Computed values

CHGNet 0.3.0 (machine-learned potential) gives PdNi₃ (space group P4/mmm, tetragonal) an average volume per atom of 12.0 Å³/atom.
PET-MAD-S 1.6 (machine-learned potential) gives Na₄LiF₅ (space group I4/mmm, tetragonal) ((001) plane strained biaxially by +1%) an average volume per atom of 11.7 Å³/atom.
MACE-MPA-0+D3(BJ) (machine-learned potential) predicts that In8GeSiO16 (space group P-1) (at 2 GPa) has an average volume per atom of 12.9 Å³/atom.
PBEsol predicts that Pd₅In (space group Pmm2, orthorhombic) has an average volume per atom of 15.5 Å³/atom.